First-principles data

Calculations on the gas-phase dissociative electron attachment e⁻ + ZrHF2 → ZrF2 + H⁻ with PBE0-D3(BJ)//ωB97X-D3(BJ) (remark: not checked against measurements; a ground state's spin is unsure) yield a reaction threshold energy from thermochemistry at 0 K of 2.50 eV.
Calculations on the elementary step CHCCHC(C)CHC* + * → CCHC(C)CHC* + CH* on Ru(10-11) with RPBE//rev-vdW-DF2 (remark: not checked against measurements) yield an energy of reaction with all species adsorbed separately of -1.02 eV.
Calculations on Os on Al's site in Al (Fm-3m) with RPBE + defect scattering theory yield a specific residual resistivity (dilute limit) of 6.01 μΩ cm per at.%.
With r2SCAN with half a core hole, we obtain for an O atom (neighbours Zn at 2.04 Å (which has 4 O), Zn at 2.07 Å (4 O), In at 2.15 Å (5 O), In at 2.21 Å (6 O); 2.74 Å from the defect) at an O vacancy (charge 0; the missing O was bonded to 2 In and 2 Zn; nearest metals Zn at 1.6 Å, In at 2.0 Å, Zn at 2.1 Å, In at 2.3 Å and Zn at 3.4 Å) in amorphous indium-zinc oxide (1:1 In:Zn) (remark: such values missed their lab check; a learned potential made the glass; it may ionize in a larger cell) an oxygen K-edge absorption threshold shift ΔE relative to the same atom in the absence of the defect of -0.53 eV and a change in oxygen K-edge X-ray absorption centroid energy from that of the same atom without the defect of -0.28 eV.